Calculated properties

Crystal  Space group  Theory  Result
KInSnCl6  P312  r2SCAN+rVV10  hole mass (in the ab plane) 6.8 m_e; hole mass (along c) 4.2 m_e
FeV5O12  P1  r2SCAN+U  hole mass (at 6° from [011]) 1.5 m_e; hole mass (at 4° from [01−1]) 2.0 m_e; hole mass (at 6° from the normal to the bc plane) 13 m_e
CuFeI2Br2  P1  r2SCAN+U+rVV10  hole mass (at 23° from [111]) 3.1 m_e; hole mass (at 19° from [1−10]) 4.8 m_e; hole mass (at 9° from [11−1]) 6.5 m_e
Na3PaI2Cl6  C2/m  r2SCAN+rVV10  hole mass (at 17° from the normal to the bc plane) 9.3 m_e; hole mass (along b) 17 m_e; hole mass (at 17° from c) 30 m_e
Rb3NpSb2Te6  C2/m  r2SCAN+rVV10  hole mass (normal to the ab plane) 26 m_e; hole mass (along b) 42 m_e
Rb2SrMnI6  R-3  r2SCAN+U+rVV10  hole mass (in the ab plane) 5.8 m_e; hole mass (along c) 2.2 m_e
Al2GeBr8  C2/m  r2SCAN+rVV10  hole mass (at 12° from the normal to the bc plane) 2.1 m_e; hole mass (along b) 4.9 m_e; hole mass (at 12° from c) 8.2 m_e
HgGeAsBr  P3m1  r2SCAN+rVV10  hole mass (in the ab plane) 2.4 m_e; hole mass (along c) 0.21 m_e